formula	space group	case	theory	result
monoclinic Cs₄RuO₄	#12	-	r2SCAN+rVV10	rms atomic displacement of cesium per Cartesian direction at 298 K 0.137 Å; rms atomic displacement of ruthenium per Cartesian direction at 298 K 0.105 Å; rms atomic displacement of oxygen per Cartesian direction at 298 K 0.150 Å
clinopyroxene CaZnGe₂O₆	#15	n-type carriers	HSE06 + SOC	S at carrier concentration 1e+18 cm⁻³ and T = 600 K -451 uV/K; S at carrier concentration 1e+19 cm⁻³ and T = 600 K -258 uV/K; S at carrier concentration 1e+20 cm⁻³ and T = 600 K -96 uV/K